compound	case	method	remark	P-In distance at the transition state (a bond that the reaction forms) [Å]	H-In distance at the transition state (a bond that the reaction forms) [Å]	P-H distance at the transition state (a bond that the reaction breaks) [Å]	lower bound on the transition state's imaginary frequency [cm-1]
2×2 In adatom structure of clean InN(0001)	reaction PH3(g) → PH2* + H* (dissociative adsorption; PH2 goes to the In rest atom and H to the In adatom) at an adatom and the nearest rest atom (bare In and bare In), 1.30 nm² cell	r2SCAN+rVV10	its electronic state is in doubt	2.57	2.33	1.75	880